First-principles data

Q: What does GGA-PBEsol give for F3 Fe1 H6 O3 [R3m, No. 160] (remark: not the ground state)?
A: The density is 2.223 g/cm³, the mean distance to the nearest neighbour is 1.202 Å and the mean distance from the Fe site to its 6 nearest neighbours is 1.973 Å.
When F3 Fe1 H6 O3 (phase not stated) is measured, the density is 2.3 g/cm³.

Q: What does r²SCAN give for Ga2TaSbO8 [Cmmm] (at 6 GPa)?
A: The lattice constant a is 6.376 Å, the lattice constant b is 6.524 Å, the lattice constant c is 6.106 Å, the density is 7.455 g/cm³ and the mean distance to the nearest neighbour is 1.960 Å.

Task: estimate the r²SCAN result for Co1 Ni2 Ru5 [I4/mmm, No. 139] (4 GPa).
Answer: density of states within about 0.2 eV of the Fermi level 1.042 states/eV per atom, spin polarisation near the Fermi level 4.53 % and largest spin moment on one atom 1.687 μB

Q: What does HSE give for Mn1 O6 Sr1 W1 [P312, No. 149]?
A: The elastic Debye temperature is 413.9 K.